crystal & symmetry & case & theory & theoretical band gap [eV] \\
\hline
hexagonal VMoCo$_2$P$_4$ & P$\bar{6}$m2 & - & r²SCAN & 0.0 \\
cubic ordered Mg$_{0.75}$Cd$_{0.25}$O & Pm$\bar{3}$m & (110)-plane biaxial strain: +2% & GW (G₀W₀@PBE) & 2.6 \\
trigonal BiCuSbCl & P3m1 & - & HSE06 & 1.0 \\
cubic InIr & Pm$\bar{3}$m & (001)-plane biaxial strain: +2% & WC & 0.0 \\
trigonal Sn$_2$TaS$_6$ & P$\bar{3}$m1 & - & r²SCAN & 0.0 \\
orthorhombic ZrHf$_2$SiO$_8$ & Amm2 & in the Hf$_2$ZrTiO$_8$ lattice & r2SCANh & 4.6 \\
trigonal BiInS$_2$ & P3m1 & P = 4.5 GPa & rev-vdW-DF2 & 0.0 \\
cubic lead scandium tantalum oxide & Fm$\bar{3}$m & in the Pb$_2$TlTaO$_6$ lattice & PW91 & 2.3 \\